- aluminium nitride (AlN) [P63mc], periodically ordered alloy containing 1 Ca_Al per 8 Al lattice sites, wurtzite structure, neutral Al7CaN8 cell of symmetry Cm, in shear on (10-10) along [-12-10], other stresses relaxed: GGA-PBEsol (remark: the structure may change to another form before the highest stress; the cell distorts with no load, and only one orientation of that was followed) true shear stress τ at γ = 14.4% 8.78 GPa, true shear stress τ at γ = 14.9% 8.93 GPa, true shear stress τ at γ = 15.8% 9.23 GPa, true shear stress τ at γ = 17.5% 9.69 GPa, true shear stress τ at γ = 20.2% 10.1 GPa, true shear stress τ at γ = 21% 10.1 GPa
- indium monophosphide (InP) [F-43m], under (111)[11-2] shear, all other stress components relaxed: GGA-PBEsol true shear stress τ at γ = 21% 3.47 GPa, true shear stress τ at γ = 24.5% 3.73 GPa, true shear stress τ at γ = 28% 3.92 GPa, true shear stress τ at γ = 31.5% 3.98 GPa, true shear stress τ at γ = 35% 3.93 GPa, true shear stress τ at γ = 38.5% 3.81 GPa
- ruthenium monoaluminide (RuAl) [Pm-3m], under (112)[-1-11] shear, all other stress components relaxed: GGA-PBEsol (remark: past the first instability in r2SCAN) true shear stress τ at γ = 22.2% 16.2 GPa, true shear stress τ at γ = 24.5% 15.6 GPa, true shear stress τ at γ = 28% 13.6 GPa
- gallium mononitride (GaN) [P63mc], wurtzite phase, under pure shear stress on the (11-20) plane in the [0001] direction: r²SCAN true shear stress τ at γ = 1.4% 1.34 GPa, true shear stress τ at γ = 3.5% 3.38 GPa, true shear stress τ at γ = 7% 6.75 GPa, true shear stress τ at γ = 10.5% 10.1 GPa, true shear stress τ at γ = 14% 13.4 GPa, true shear stress τ at γ = 17.5% 16.6 GPa
- Mo [Im-3m], in shear on (123) along [11-1], other stresses relaxed: RPBE true shear stress τ at γ = 1.4% 1.74 GPa, true shear stress τ at γ = 3.5% 4.34 GPa, true shear stress τ at γ = 7% 8.32 GPa, true shear stress τ at γ = 10.5% 11.5 GPa, true shear stress τ at γ = 14% 13.9 GPa, true shear stress τ at γ = 17.5% 15.3 GPa
- gold (Au) [Fm-3m], under (111)[-1-12] shear, all other stress components relaxed: RPBE (remark: past the first instability in r2SCAN) true shear stress τ at γ = 10.5% 1.41 GPa, true shear stress τ at γ = 14% 1.56 GPa, true shear stress τ at γ = 16.2% 1.58 GPa, true shear stress τ at γ = 17.5% 1.58 GPa, true shear stress τ at γ = 19.2% 1.54 GPa, true shear stress τ at γ = 21% 1.46 GPa
- wolfram (W) [Im-3m], under (110)[1-11] shear, all other stress components relaxed: RPBE true shear stress τ at γ = 1.4% 2.14 GPa, true shear stress τ at γ = 3.5% 5.22 GPa, true shear stress τ at γ = 7% 9.89 GPa, true shear stress τ at γ = 10.5% 13.6 GPa, true shear stress τ at γ = 14% 16.2 GPa, true shear stress τ at γ = 17.5% 16.9 GPa
- trisilicon tetranitride (Si3N4) [P63/m], β-Si3N4 prototype, sheared along [-12-10] on (0001), all other stresses zero: GGA-PBEsol true shear stress τ at γ = 21% 19.0 GPa, true shear stress τ at γ = 24.5% 22.1 GPa, true shear stress τ at γ = 26.2% 23.5 GPa, true shear stress τ at γ = 26.7% 23.7 GPa
- zinc monoxide (ZnO) [P63mc], wurtzite phase, under pure shear stress on the (10-11) plane in the [-12-10] direction: RPBE true shear stress τ at γ = 1.4% 0.56 GPa, true shear stress τ at γ = 3.5% 1.40 GPa, true shear stress τ at γ = 7% 2.76 GPa, true shear stress τ at γ = 10.5% 4.06 GPa, true shear stress τ at γ = 14% 5.30 GPa, true shear stress τ at γ = 17.5% 6.40 GPa
- zirconium boride (ZrB2) [P6/mmm], AlB2-type, (10-10)[-12-10] shear, other stress components relaxed: GGA-PBEsol true shear stress τ at γ = 1.4% 3.69 GPa, true shear stress τ at γ = 3.5% 9.20 GPa, true shear stress τ at γ = 7% 18.2 GPa, true shear stress τ at γ = 10.5% 26.5 GPa, true shear stress τ at γ = 14% 33.9 GPa, true shear stress τ at γ = 17.5% 39.3 GPa
- MoSi2 [I4/mmm], C11b structure, in shear on (010) along [100], other stresses relaxed: r²SCAN true shear stress τ at γ = 1.4% 2.85 GPa, true shear stress τ at γ = 3.5% 7.09 GPa, true shear stress τ at γ = 7% 13.9 GPa, true shear stress τ at γ = 10.5% 20.2 GPa, true shear stress τ at γ = 14% 25.5 GPa
- carbon (C) [Fd-3m], periodically ordered alloy containing 1 Ga_C per 16 C lattice sites, neutral C15Ga supercell, space group F-43m, (111)[11-2] shear, all other stress components relaxed: GGA-PBEsol true shear stress τ at γ = 1.4% 3.52 GPa, true shear stress τ at γ = 3.5% 9.09 GPa, true shear stress τ at γ = 7% 18.8 GPa, true shear stress τ at γ = 10.5% 28.1 GPa, true shear stress τ at γ = 14% 36.8 GPa, true shear stress τ at γ = 17.5% 44.4 GPa
- Ir [Fm-3m], in shear on (001) along [100], other stresses relaxed: GGA-PBEsol (remark: past the first instability in r2SCAN) true shear stress τ at γ = 12.2% 27.4 GPa, true shear stress τ at γ = 14% 28.0 GPa, true shear stress τ at γ = 15.8% 27.5 GPa, true shear stress τ at γ = 17.5% 25.4 GPa
- cadmium(II) telluride (CdTe) [F-43m], under (111)[11-2] shear, all other stress components relaxed: RPBE true shear stress τ at γ = 21% 1.46 GPa, true shear stress τ at γ = 24.5% 1.59 GPa, true shear stress τ at γ = 28% 1.71 GPa, true shear stress τ at γ = 31.5% 1.81 GPa, true shear stress τ at γ = 35% 1.90 GPa, true shear stress τ at γ = 38.5% 1.98 GPa
- platinum (Pt) [Fm-3m], under (111)[-1-12] shear, all other stress components relaxed: GGA-PBEsol (remark: sensitive to the electronic smearing) true shear stress τ at γ = 1.4% 0.86 GPa, true shear stress τ at γ = 3.5% 2.21 GPa
- titanium(III) nitride (TiN) [Fm-3m], relaxed shear on the (110) plane in the [1-10] direction at a fixed hydrostatic pressure of −2 GPa, stress and strain measured from equilibrium at that pressure: RPBE (remark: past the first instability in r2SCAN) true shear stress τ at γ = 14% 22.6 GPa, true shear stress τ at γ = 17.5% 24.0 GPa, true shear stress τ at γ = 19% 24.1 GPa, true shear stress τ at γ = 21% 23.9 GPa, true shear stress τ at γ = 24.5% 23.0 GPa